First-principles data

optB88-vdW predicts that NbSiC2 (P63mc) (external pressure of 5 GPa) has a cell volume per atom of 12.3 A^3/atom. DFT-PBE gives a 2D form of MoSeTe (uniaxially strained by -1.5% along a shortest lattice vector) a mean nearest-neighbour distance of 2.603 Å, a vertical distance between the top and bottom atoms of 3.493 Å, a shortest Se–neighbor distance in the first coordination shell of 2.548 Å, a longest Se–X distance (X = first-shell neighbor) of 2.560 Å and an in-plane lateral strain of 0.320 %.